DFT results

an isolated pair of neutral Te and Ir atoms, lowest electronic state found, relative to the separate atoms | scalar-relativistic LDA (remark: not checked against measurements; lacks spin-orbit coupling, which matters here) | interaction energy ΔE_int at 2 Å -3.070 eV | interaction energy ΔE_int at 2.2 Å -4.789 eV
Sc + Ba system (two neutral atoms in free space), lowest-energy electronic solution found, vs. two non-interacting atoms | scalar-relativistic Hartree-Fock (remark: not checked against measurements) | interaction energy ΔE_int at 0.6 Å 1079.9 eV | interaction energy ΔE_int at 0.7 Å 649.0 eV | interaction energy ΔE_int at 0.8 Å 419.3 eV | interaction energy ΔE_int at 0.9 Å 284.3 eV | interaction energy ΔE_int at 1 Å 194.5 eV | interaction energy ΔE_int at 1.1 Å 132.0 eV